amorphous Ga-Zn oxide (Ga:Zn = 1:2), O atom (bonded to 1 Ga and 3 Zn; 2.93 Å from the defect) at an O vacancy (charge +2; the missing O was bonded to 2 Ga and 2 Zn; nearest metals Zn at 2.1 Å, Ga at 2.2 Å, Ga at 2.5 Å, Zn at 2.6 Å and Zn at 3.1 Å) by r2SCAN (remark: not checked against measurements; a learned potential made the glass; includes a lasting rearrangement of the glass; without the cell's charged background, about 0.2 eV higher per unit of positive charge; with the core hole its sign may differ) -> initial-state oxygen 1s core-electron binding energy minus its mean value in the film without defects 0.01 eV, O 1s binding energy shift in the initial-state approximation, relative to the same atom without the defect -0.10 eV
one Ne atom on free-standing graphene with a four-atom hole (one C and its three neighbours) by HSE06-D3(BJ) on r²SCAN+rVV10 geometries (remark: r2SCAN+rVV10 missed its lab check on the few such cases measured) -> ΔE_ads in the physisorption well (negative when bound) -0.024 eV
Zn diffusion along the Σ3 (111)[1-10] symmetric tilt grain boundary in bcc Mo by PBEsol (remark: the same calculation in r2SCAN missed its lab check) -> migration energy of the substitutional zinc–molybdenum vacancy complex along [1-10] 1.36 eV, migration energy of the substitutional zinc–molybdenum vacancy complex along [11-2] 1.36 eV, energy barrier for Zn interstitial or interstitialcy migration along [1-10] 1.60 eV, energy barrier for Zn interstitial or interstitialcy migration along [11-2] 1.60 eV
wurtzite AlN (space group P63mc), Ge on Al's site next to interstitial N, charge -1, spin 1/2, about Cs symmetry, nucleus: Ge with 4 N at 1.79 to 2.03 Å, part of the defect and with the most spin by HSE06 (remark: this charge is never the stable one; the isotropic part lacks core polarization) -> a_iso(⁷³Ge) -401 MHz, b(⁷³Ge) (hyperfine tensor with A∥ = a + 2b) -14.0 MHz
H2* → 2 H* on Al-terminated Al3Ta(110) at 8.6 Cl nm⁻² precoverage, surface cell area 1.4 nm² by RPBE//rev-vdW-DF2 (remark: the layer has a lower arrangement that the search missed; the surface itself rearranges; may include a further rebuilding of the surface; the saddle is mainly another motion than the bond's breaking; it binds differently on the clean surface) -> coverage-induced shift of the transition-state energy from its clean-surface value, both relative to the gas phase -0.11 eV
hydrogen interstitial defect in a-In-Ta-O, In/Ta = 5/1, total charge -1, r(In–H) = 1.71 Å, r(H···O) = 2.29 Å to the nearest O by r2SCAN (remark: a learned potential made the glass; this method's wavenumbers just missed their lab check) -> harmonic ν_max of H 1867 1/cm, Bader charge of the hydrogen atom -0.34 e
rhenium segregated at the Ru(0001)∥O-terminated α-quartz SiO2(0001) coincidence interface, one solute atom per 0.82 nm², with SiO2 strained -0.9% and -0.9% to fit a 13:4 surface-cell match at 13.9° rotation by PBEsol (remark: not checked against measurements; an idealized interface, with no sites tried inside the SiO2) -> E_seg,min (from a bulk Ru substitutional site, negative if bound) -0.31 eV
single Zn atom adsorbed on clean NiAl(110) by r²SCAN+rVV10 (remark: this method missed its lab check on metal adatoms) -> adsorption energy relative to the free atom (negative = bound) -1.518 eV
wurtzite GaN (space group P63mc), interstitial Zn, neutral by PBEsol -> on-site IFC of Zn (softest axis) 10.3 eV/Å², intermediate principal on-site spring constant k_mid of zinc 11.1 eV/Å², largest eigenvalue of the on-site force-constant matrix of Zn 20.0 eV/Å²
bare RuAl(110), ordered monolayer of the amine C4H11N (R-NH2 → RNH2*, R = butyl), 3.99 molecules per nm², 1 per cell by rev-vdW-DF2 (remark: this kind of calculation missed its lab check; r2SCAN+rVV10's magnetism here may be an artefact) -> monolayer thickness (top atom of the uncoated surface to top atom of the molecules, excluding H) 5.4 angstrom
SiO2 film on (11-20)-oriented 4H-SiC, Si atom (bonded to 2 O at 1.64 to 1.68 Å, 1 C at 1.94 Å and 1 Si at 2.52 Å; 1.5 Å from the defect's centre; 0.9 Å into the amorphous SiO2 from the interface) at an O vacancy (charge 0; 2.2 Å into the amorphous SiO2 from the interface) in a stack by r²SCAN ΔSCF on HSE06 geometries (remark: atoms' shifts narrowly missed their lab check; one small model of the interface; the frozen core made Si's shifts 12% too large in test molecules) -> Si 2p CLS vs. the same atom with the defect absent -0.47 eV
SiO2(101) (α-cristobalite) with a surface hydroxyl density of 4.9 nm⁻² in the form of single silanols, etch step (*NH)3SiF + HF(g) + HF(g) → (*NH)2SiF2 + *NH2 + HF(g) (HF breaking the Si-N back bond, with a second HF as the proton's relay; NH in place of three of the site's O neighbours), 1.63 nm² surface cell by transition-state theory on rev-vdW-DF2//r²SCAN+rVV10 (remark: r2SCAN+rVV10 missed its lab check on barriers; a higher saddle may lie on the way; the products lie above the transition state; the saddle covers only a later part of the step; this method's largest rise lies between other states) -> log10 of the rate coefficient in s⁻¹ for crossing the activation barrier from the adsorbed state, 25 °C 4.5, log10 of the rate coefficient in s⁻¹ for crossing the activation barrier from the adsorbed state, 250 °C 7.9, log10 of the rate coefficient in s⁻¹ for crossing the activation barrier from the adsorbed state, 600 °C 9.7
gaseous Zr(NMe2)3(OSiH3), name: tris(dimethylamido)(siloxo)zirconium by G0W0@ωB97X-D3(BJ)//ωB97X-D3(BJ) (remark: not checked against measurements) -> negative of the energy of occupied level 1 relative to vacuum, counted from the highest, degenerate levels grouped 8.3 eV, negative of the energy of occupied level 2 relative to vacuum, counted from the highest, degenerate levels grouped 10.7 eV, negative of the energy of occupied level 3 relative to vacuum, counted from the highest, degenerate levels grouped 10.8 eV, negative of the energy of occupied level 4 relative to vacuum, counted from the highest, degenerate levels grouped 11.3 eV, negative of the energy of occupied level 5 relative to vacuum, counted from the highest, degenerate levels grouped 12.9 eV, negative of the energy of occupied level 6 relative to vacuum, counted from the highest, degenerate levels grouped 13.1 eV
CHCC on Rh(100) by rev-vdW-DF2 -> net QTAIM charge on the adsorbate -0.70 e, change in work function due to adsorption of one adsorbate per 1.16 nm² -0.16 eV, ω_max of the adsorbate (harmonic) 2960 1/cm
gas-phase ligand-exchange reaction ReCl5 + Zn(C2H5)2 → Re(C2H5)Cl4 + Zn(C2H5)Cl by transition-state theory with Eckart tunneling on r²SCAN-D4//ωB97X-D3(BJ) (ωB97X-V for some structures) (remark: not checked against measurements; overstated, as the saddle lies below the reactants; strong spin-orbit coupling is left out) -> decadic logarithm of the reaction rate constant in cm³ per molecule per second at 100 °C in the high-pressure limit -12.6, decadic logarithm of the reaction rate constant in cm³ per molecule per second at 200 °C in the high-pressure limit -13.2, decadic logarithm of the reaction rate constant in cm³ per molecule per second at 300 °C in the high-pressure limit -13.6, decadic logarithm of the reaction rate constant in cm³ per molecule per second at 400 °C in the high-pressure limit -13.9
surface-bound Al(N(CH3)2)F2 on Ni2Al3 (10-11), Al-terminated by RPBE//rev-vdW-DF2 (remark: the same calculation in rev-vdW-DF2 missed its lab check) -> E_ads (negative if bound) -1.94 eV, formation energy (reference states: Al(s), CH4(g), NH3(g), HF(g), H2(g)) -2.34 eV
M-phase (P21/c) HfO2 (001) film with 6 layers of metal ions and vacuum on both sides, 2×1 surface cell, unpassivated surfaces, 2 Sc_Hf and 1 V_O per 53 Å² supercell, dopants in the first (outermost) cation layer by one-shot HSE06 on r²SCAN+rVV10 orbitals and geometries (remark: the same calculation in r2SCAN+rVV10 missed its lab check) -> ΔE_seg from the slab center, negative if favorable -0.861 eV per Sc
Cr at the coincidence-lattice interface between Cu(111) and Si-terminated 3C-SiC(111), substituting at the Cu site of greatest compression, areal density one solute per 0.72 nm², 13:9 cell matching, rotation angle 13.9°, SiC in-plane strains of -1.4% and -1.4% by r2SCAN (remark: not checked against measurements; an idealized interface, with no sites tried inside the SiC) -> E_seg vs. substitutional solute in bulk Cu (E_seg < 0: segregation favored) 0.05 eV
Ga-Zn-O in the amorphous phase (Ga:Zn at. ratio 1:5), O atom (of a hydroxyl; neighbours Zn at 1.98 Å (which has 4 O), Zn at 1.98 Å (4 O), Zn at 2.15 Å (5 O); H at 0.972 Å; 0.97 Å from the defect) at interstitial H (charge -1; as a hydroxyl; nearest metals Zn at 2.4 Å, Zn at 2.5 Å, Zn at 2.5 Å, Zn at 2.8 Å and Zn at 3.1 Å) by r2SCAN (remark: such values missed their lab check; a learned potential made the glass; it may ionize in a larger cell; metals trap two of the electrons, and in HSE06 such forms are almost never as stable as charge +1) -> C_Q (e²qQ/h) of ¹⁷O -6.25 MHz, quadrupole asymmetry parameter η 0.29
clean Ge(001)-2×1, strained by −3.0% in its plane, neutral Bi atom on Ge's site, 1.20 nm² cell by r²SCAN+rVV10 -> mean Bi–host bond length d_avg at a site in the second atomic layer 2.74 angstrom, mean Bi–host bond length at a layer-3 site between the dimer rows 2.69 angstrom, mean Bi–host bond distance at a fourth-layer site between the dimer rows 2.69 angstrom, average Bi bond length to host neighbours, layer 4 (under a dimer row) 2.67 angstrom, mean Bi-host bond distance (Bi in the 6th atomic layer) 2.67 angstrom, average length of the Bi–host bonds in the ninth atomic layer 2.66 angstrom
Si2N2O (space group Cmc21), F on O's site next to N on O's site, charge +1, spin 1/2, about Cs symmetry, nucleus: N with 2 Si at 1.70 Å, part of the defect and with the most spin by HSE06 -> principal component of A(¹⁴N) with the smallest absolute value -11.3 MHz, intermediate-magnitude principal value of the ¹⁴N hyperfine tensor -12.6 MHz, principal ¹⁴N hyperfine coupling constant of largest magnitude 103 MHz, core contribution to A_iso(¹⁴N) -37.8 MHz
amorphous-phase In2O3, O atom (bonded to 3 In; 3.96 Å from the defect) at interstitial H (charge +1; as a hydroxyl; nearest metals In at 2.6 Å, In at 2.6 Å, In at 2.6 Å, In at 2.7 Å and In at 2.8 Å) by LAK on r²SCAN geometries (remark: such values missed their lab check; a learned potential made the glass) -> C_Q (e²qQ/h) of ¹⁷O 4.85 MHz
reaction HOCl + SiH(OH)(GeH3)2 → HCl + SiH(OH)(GeH3)(OGeH3) in aqueous solution, undissociated solutes at 1 mol L⁻¹ in pure water, no explicit solvent molecules by DLPNO-CCSD(T)/CBS//B3LYP-D4 plus ωB97M-V/SMD solvation (remark: checked against only a few measurements) -> ΔG_rxn at 25 °C -371.2 kJ/mol
reaction Co(iPr-amd)2* → Co(iPr-amd)* + iPr-amd* on Si-terminated CoSi2(111) precovered with 6.1 H per nm², 1.49 nm² cell, iPr-amd: N,N'-diisopropylacetamidinate by RPBE//rev-vdW-DF2 (remark: the barrier may be far too high, as the path may not begin at the reactant's lowest pose; a lower path may have been missed; any barrier to entering the layer is left out; may be bound too weakly, as this method favours another spin) -> E_TS − E(gas-phase reactant) 2.53 eV